First-principles data

With one-shot HSE06 on r²SCAN+rVV10 orbitals and geometries, we obtain for a slab model of the tetragonal ZrO<sub>2</sub> (101) surface (P42/nmc, free-standing, 6 cation layers) (indexed on a 3.6 × 3.6 × 5.2 Å cell, with 2 H2O taken up on each face, doped with 1 Al for Zr and 1 interstitial H per 45 Å² cell, dopants in the middle layers) (remark: not checked against measurements; the doped film is only metastable) an E<sub>sol</sub> (from α-Al2O3 and H<sub>2</sub>O, releasing m-ZrO<sub>2</sub>) of 1.194 eV per Al.